CoAuGeSi (#31) was studied in MACE-MPA-0 (machine-learned potential) (remark: without LO-TO splitting), where its ω_max(Γ) equals 338 1/cm. Within hybrid DFT (HSE06), KHF2 (#140) is found to have a calculated energy band gap of 9.81 eV. A 2D form of BiMoN3 (#99) (thickness of 2 layers) was studied in rev-vdW-DF2, where its calculated energy band gap equals 0.00 eV. Within DFT (PBEsol), Cd2HgF6 (Immm) is found to have a m_e* of 0.35 m₀. ScSbSe2Te (R3m) was studied in SevenNet-l3i5+D3(BJ) (machine-learned potential), where its mean atomic volume equals 26.4 A^3/atom. A (11-20)-oriented surface of ordered Mg0.5Zn0.5O (#160) (slab thickness = 9.7 Å) was studied in rigid-ion Morse (force field), where its surface formation energy equals 1.28 J/m². Within DFT (r2SCAN), B on the C site (B_C) in Hf4CN3 (#221) (1 in every 4 substituted) is found to have an energy of substitution of 0.74 eV. bcc Fe (Im-3m) was studied in DFT (PBEsol), where its electronic DOS in a window of about ±0.4 eV centered on the Fermi energy equals 0.939 states/eV per atom, its spin polarisation of the electronic states near the Fermi level equals 34.38 % and its highest spin moment of any atom equals 2.186 μB. Experimentally, it has an ordered moment of 2.18 μB (for Fe, net of 3d and 4s parts, neutron diffraction). Cl on the Te site (Cl_Te) in a sheet of BiSbSe2Te (1 in every 7 substituted) was studied in r2SCAN+D3(BJ)-ATM, where its WF equals 4.68 eV. A thin (001)-oriented layer of TaC (film thickness ~11 Å) was studied in optB88-vdW, where its electronic DOS in a window of about ±0.2 eV centered on the Fermi energy equals 0.367 states/eV per atom. Cl on the Te site (Cl_Te) (site 3 of 4) in ordered HgS0.2Te0.8 (#160) (Cl doping level: 8.33%) was studied in DFT (PBEsol) (remark: doubtful), where its electronic DOS in a window of about ±0.4 eV centered on the Fermi energy equals 0.093 states/eV per atom. Within r2SCAN+D4, neutral Te on the In site (Te_In) in AgInTe2 (#122) (32-atom supercell, referenced to the pure elements) (remark: doubtful: it includes the strain energy of another functional's geometry) is found to have a ΔE_f of 2.83 eV. Within PBE+D3(BJ), a 2D form of ordered HfSe0.75S1.25 (#8) (thickness of 3 layers) is found to have an electron affinity of 5.15 eV. Within rSCAN, Ta2VN3 (#174) is found to have a calculated energy band gap of 0.00 eV. A (10-10)-oriented surface of TaSiC2 (#186) (slab thickness = 11.1 Å) was studied in DFT (PBEsol), where its electronic DOS in a window of about ±0.2 eV centered on the Fermi energy equals 0.223 states/eV per atom. A (11-20)-oriented surface of hexagonal FeTe (slab thickness = 6.0 Å) was studied in PET-OMat-S (machine-learned potential), where its surface formation energy equals 0.58 J/m². Y on the Ca site (Y_Ca) in cotunnite-type CaH2 (#62) (1 in every 8 substituted) was studied in DFT (PBE), where its energy of substitution equals 0.47 eV. A neutral W vacancy in W2MoN3 (P-6m2) (24-atom cell, from the pure elements) was studied in DFT (LDA), where its ΔE_f equals -0.99 eV. Within DFT (PBEsol), IrPt (#59) is found to have an electronic DOS in a window of about ±0.4 eV centered on the Fermi energy of 1.162 states/eV per atom. Zr4CN3 (C2/m) was studied in DFT (r2SCAN) (remark: doubtful: the average over energy may be far from the value at the Fermi level itself, and can even change the other way), where its electronic DOS in a window of about ±0.4 eV centered on the Fermi energy equals 0.256 states/eV per atom. A (010)-oriented surface of BaPI (#9) (slab thickness = 7.6 Å) was studied in DFT (r2SCAN) (remark: doubtful: the cells may differ in a second way, such as a distortion that only some of them made, so their differences needn't come from the stated change), where its surface formation energy equals -0.32 J/m². A 2D form of BiInTe3 (#12) (thickness of 2 layers) was studied in PBE+D3(BJ) (remark: doubtful: the cells may differ in a second way, such as a distortion that only some of them made, so their differences needn't come from the stated change), where its electron affinity equals 5.10 eV. Within SevenNet-l3i5 (machine-learned potential), ordered Zr0.5Ti0.5Si (#26) is found to have a VRH shear modulus G of 75.99 GPa and a Young's modulus (Voigt–Reuss–Hill average) of 193.7 GPa. Within PBE+D3(BJ), In6Ga6P9SbAs2 (#6) is found to have a m_e* of 0.06 m₀. Within DFT (PBE), a neutral vacancy on the Al sublattice (V_Al) (site 1 of 2) in ordered Ga0.5Al0.5As (#156) (32-atom supercell at +2.4% (0001) epitaxial strain) (remark: doubtful: the moment doesn't fit the electron count, so bands are partly filled on this k-mesh) is found to have a net μ_spin per cell of 1.111 μB and a highest spin moment of any atom of 0.149 μB. Within DFT (PBEsol), SrPbLa4O8 (Amm2) (remark: doubtful: it includes the strain energy of another functional's geometry) is found to have a heat of formation of -2.94 eV atom⁻¹. Within DFT (PBEsol), a thin (001)-oriented layer of MnAlGe (~12 Å thick, outermost Al replaced by In) is found to have a total magnetic moment per atom of 0.53 μB per atom. Within DFT (LDA), a (110)-oriented surface of MgPb (#123) (slab thickness = 10.4 Å) is found to have a WF of 4.07 eV. Within HSE06@PBE, the (010) surface of AlGa5P6 (Cm) (5.8 Å film) is found to have a VBM depth below vacuum of 5.96 eV. A neutral Zr-on-Hf antisite (site 1 of 2) in Hf2ZrTiO8 (Pmm2) (24-atom cell) was studied in DFT (PBE), where its average outward breathing displacement of the defect's nearest neighbours equals 0.015 angstrom and its largest atomic shift in the host crystal equals 0.021 angstrom. Within DFT (PBEsol), a (11-20)-oriented surface of TiNiSi4 (#166) (slab thickness = 3.6 Å) is found to have an electronic DOS in a window of about ±0.2 eV centered on the Fermi energy of 0.499 states/eV per atom. Within hybrid DFT (HSE06), neutral Al on the As site (Al_As) in ordered AlAs0.5P0.5 (#115) (calculated in a cell of 32 atoms) is found to have a calculated widest gap in the density of states around E_F of 0.626 eV, a calculated HOMO-LUMO gap of 0.626 eV, a net μ_spin per cell of 1.99 μB and a highest spin moment of any atom of 0.174 μB.